Computed values

[DFT-HSE06] trigonal CaInSiH (P3m1), lattice fixed to that of CaInGeH (remark: without LO-TO splitting): ω_max(Γ) = 1140 cm⁻¹
[DFT-PBEsol] CdSc3N (Pm-3m), on the lattice of MgSc3N (remark: without LO-TO splitting): ω_max(Γ) = 407 cm⁻¹
[DFT-HSE06] tetragonal BaAg3Ge (I4mm), lattice fixed to that of BaAg3Pb (remark: without LO-TO splitting): ω_max(Γ) = 139 cm⁻¹
[DFT-r2SCAN] orthorhombic MgTa2Se6 (Imm2) (remark: without LO-TO splitting): ω_max(Γ) = 279 cm⁻¹
[MACE-MPA-0 (machine-learned potential)] orthorhombic TiRhNiCu (Pmmm) (remark: without LO-TO splitting): ω_max(Γ) = 255 cm⁻¹
[DFT (LDA)] trigonal SrCa2O3 (P-3m1), at a pressure of 6 GPa (remark: without LO-TO splitting): ω_max(Γ) = 534 cm⁻¹
[DFT-r2SCAN] trigonal Cd2Hg2STe3 (P3m1) (remark: without LO-TO splitting): ω_max(Γ) = 261 cm⁻¹
[CAM-B3LYP] LaFeF6 (Fm-3m) (remark: without LO-TO splitting): ω_max(Γ) = 618 cm⁻¹
[DFT-r2SCAN] YCoAl5 (P4/mmm), +2% uniaxial strain along [100] (remark: without LO-TO splitting): ω_max(Γ) = 399 cm⁻¹
[DFT-r2SCAN] tetragonal CdSnN2 (cadmium tin nitride) (I-42d) (remark: without LO-TO splitting): ω_max(Γ) = 673 cm⁻¹
[SevenNet-l3i5 (machine-learned potential)] tetragonal LaSc2Zn (P4/mmm) (remark: without LO-TO splitting): ω_max(Γ) = 160 cm⁻¹
[DFT-r2SCAN] triclinic CaPtSe6 (P-1) (remark: without LO-TO splitting): ω_max(Γ) = 275 cm⁻¹